- SiH2I2* → SiH2I* + I* on CsCl-type RuSi(110), Ru/Si termination, 6.2 CO per nm² precoverage, lateral cell area: 0.97 nm²: rev-vdW-DF2 (remark: the saddle has no imaginary mode on a rigid slab) TS Si···I distance (bond cleavage) 3.55 Å, net Bader charge on the adsorbate in the activated complex -0.17 e, ZPE difference between transition state and initial state -0.03 eV
- decomposition of SiICH3* into SiCH3* and I* over the Mo/Si-terminated (110) facet of MoSi2 in its tetragonal phase: rev-vdW-DF2 (remark: the saddle has no imaginary mode on a rigid slab) TS Si···I distance (bond cleavage) 2.96 Å, net Bader charge on the adsorbate in the activated complex -0.25 e, ZPE difference between transition state and initial state -0.01 eV
- dissociation of adsorbed SiClI2 into adsorbed SiClI and I on the Co/Si-terminated CoSi2(110) surface: rev-vdW-DF2 (remark: the saddle has no imaginary mode on a rigid slab) TS Si···I distance (bond cleavage) 3.32 Å, net Bader charge on the adsorbate in the activated complex -0.11 e, ZPE difference between transition state and initial state 0.00 eV
- cyclo[C(CH3)(SiI2)CHCHCHCH]* → cyclo[C(CH3)(SiI)CHCHCHCH]* + I* on the Si-terminated ZrSi2(021) surface (axes c < a < b): rev-vdW-DF2 (remark: the saddle has no imaginary mode on a rigid slab; the barrier may be too low, as DFT didn't follow the whole path) TS Si···I distance (bond cleavage) 3.24 Å, net Bader charge on the adsorbate in the activated complex -1.64 e, ZPE difference between transition state and initial state -0.03 eV